First-principles data

## a parallel bilayer of MoSe2 sliding from AbA BcB to AbA CaC stacking, at +1% biaxial strain, sites lettered from the bottom, anions in capitals
r²SCAN+rVV10 results
remark: not checked against measurements
energy per unit length of a shear soliton (FK model): 0.853 eV/nm
tensile domain wall energy (Frenkel-Kontorova model): 1.381 eV/nm
tensile soliton width (Frenkel-Kontorova model): 6.30 nm

## antiparallel SnS2 bilayer undergoing an interlayer translation from the AbC AcB to the AbC BaC registry, under +2% biaxial strain, stacking listed bottom to top, anions in uppercase
DFT-LDA results
remark: not checked against measurements
energy per unit length of a shear soliton (FK model): 0.862 eV/nm
tensile domain wall energy (Frenkel-Kontorova model): 1.369 eV/nm
tensile soliton width (Frenkel-Kontorova model): 4.54 nm

## parallel-aligned 2L InSe under interlayer sliding from AbbA-BccB to AbbA-CaaC stacking, stacking listed bottom to top, anions in uppercase
r²SCAN+rVV10 results
remark: not checked against measurements
energy per unit length of a shear soliton (FK model): 0.653 eV/nm
tensile domain wall energy (Frenkel-Kontorova model): 1.097 eV/nm
tensile soliton width (Frenkel-Kontorova model): 6.07 nm

## bilayer WSe2 (0° twist, sliding from AbA BcB to AbA CaC), stacking listed bottom to top, anions in uppercase
DFT-LDA results
remark: not checked against measurements
energy per unit length of a shear soliton (FK model): 1.058 eV/nm
tensile domain wall energy (Frenkel-Kontorova model): 1.648 eV/nm
tensile soliton width (Frenkel-Kontorova model): 6.02 nm